## Pt2Co3 (Fdd2)
r²SCAN + spin-orbit coupling results
orbital magnetic moment of platinum with spins along the a axis: 0.109 μB
orbital moment μ_L of Pt for b-axis magnetisation: 0.106 μB

## AuY4Se3 (Cmmm)
r2SCAN results
principal EFG component V_zz at the Au site: 28.3 ×10²¹ V/m²
(V_xx − V_yy)/V_zz at the Au site: 0.42
absolute value of the nuclear quadrupole coupling constant of gold: 374 MHz
highest zero-field quadrupole resonance frequency of the Au nuclei: 193 MHz

## rhombohedral LaAlO3 (R-3c), Mg on Al's site next to Sr on La's site
PBE0 results
remark: the host may rearrange around Mg_Al–Sr_La(+2); the host may rearrange around Mg_Al–Sr_La(+1); a level of Mg_Al–Sr_La may be missing
trap level E_t − E_v (2+/1+): 0.49 eV

## Ir4RuCo3 (P4/mmm)
r²SCAN + spin-orbit coupling results
orbital magnetic moment of ruthenium with spins along c: 0.002 μB

## C10H8N2O (P-1)
r²SCAN+rVV10 shifted to the HSE06 gap results
Abbe value: 9.2

## Pt2Ni5Cr (Pbam)
r2SCAN results
magnetization: 0.47 T
spin polarization of the density of states at the Fermi level: -52 %

## AuNdSb2 (P4/nmm), 197Au Mössbauer effect
r²SCAN+rVV10 results
Mössbauer quadrupole splitting of gold: -0.21 mm/s
principal EFG component V_zz at the Au site: -2.02 ×10²¹ V/m²
(V_xx − V_yy)/V_zz at the Au site: 0.00

## Al4NbTi5 (P4/mmm)
r2SCAN results
remark: elastically unstable
elastic tensor component C11: 116 GPa

## Pt4BaB (P6/mmm)
r2SCAN results
principal EFG component V_zz at the B site: -0.21 ×10²¹ V/m²
absolute value of the nuclear quadrupole coupling constant of boron: 0.209 MHz
highest zero-field quadrupole resonance frequency of the B nuclei: 0.104 MHz

## Sn5TeSe4 (C2/m), electrons
r²SCAN + spin-orbit coupling results
remark: The undoped crystal's own electrons and holes change the coefficient by 10 μV/K or more up to 10¹⁸ per cm³ at 300 K, up to 10¹⁹ at 600 K and up to 10²⁰ at 900 K, and the second set's often at heavier doping and lower temperature too. Those values hang on the gap, and on giving electrons and holes the same relaxation time. r2SCAN usually makes a gap too narrow. HSE06 gives these bands a gap of 0.14 eV
maximum power factor per unit relaxation time (PF/τ) at 900 K: 92 ×10¹⁰ W/(m K² s)

## SrIrAl9 (P63/mmc), 193Ir Mössbauer spectrum
r2SCAN results
Mössbauer quadrupole splitting of iridium: -0.72 mm/s
principal EFG component V_zz at the Ir site: -4.70 ×10²¹ V/m²
(V_xx − V_yy)/V_zz at the Ir site: 0.00

## NaCl-type NdN(100) on top of cubic PbSe(110)
r²SCAN+rVV10 with HSE06 band edges results
remark: 4f levels left out; this method missed its lab check
valence band offset (NdN relative to PbSe): -0.23 eV
conduction band offset (NdN relative to PbSe): 0.14 eV

## SnMn4S8 (R-3m)
r²SCAN + spin-orbit coupling results
orbital magnetic moment of tin with spins along c: 0.006 μB
orbital magnetic moment of tin with spins along the a axis: 0.006 μB

## cubic InAs(100) with a chalcopyrite MgGeAs2(001) overlayer
r²SCAN+rVV10 results
W_sep: 1.77 J/m^2
dipole-induced energy shift at the interface: -0.03 eV

## Ca6ON2F3 (C2/m)
r2SCAN results
electron m* at 12° relative to the a–b plane normal: 0.75 m_0
electron effective mass at 12° from the a axis: 1.4 m_0
electron m* (∥ b): 1.7 m_0

## cubic GaSb(110) on top of orthorhombic SnS(100)
r²SCAN+rVV10 with HSE06 band edges results
remark: this method missed its lab check
conduction band offset (GaSb relative to SnS): -0.10 eV